Crystal & System & Method & Remark & Harmonic band position averaged over modes with intensities as weights [cm⁻¹] \\
\hline
surface-hydroxylated α-Al2O3(0001) with bridge-bonded OH at an areal density of 15.3 nm⁻² & band of the Al-O stretch of OH bonded to two Al (2 modes per cell) at the reacting site after the step O-SiMe3* + ZnEt2 → O-ZnEt* + SiMe3Et (earlier: SiMe3(NMe2) binds at O-H and loses NMe2 as HNMe2), cell area 1.4 nm² & PBEsol & such values missed their lab check in r2SCAN+rVV10; another conformer than in r2SCAN+rVV10; the product may have lower forms; less sure, as it couples to atoms that were held & 642 \\